Computed values

HSE06 ΔSCF on r²SCAN+rVV10 geometries predicts that an O atom (in C5H15N2O3Sn; bonded to C and O) of the adsorbed product of the step O-SnMe(NMe2)2* + O3 → O-Sn(NMe2)2(OOOMe)* (earlier: SnMe(NMe2)3 binds at O-H and loses NMe2 as HNMe2) on α-cristobalite SiO2(101) with 4.9 single silanols per nm² (coverage 0.61 per nm²) (remark: its lab check passed, but had no case like this; the product may have lower forms) has an O 1s binding energy (referenced to the vacuum level of the adsorbate-free surface, calibrated to one measured line) of 539.78 eV and an O 1s binding energy shift relative to the substrate peak of 1.83 eV.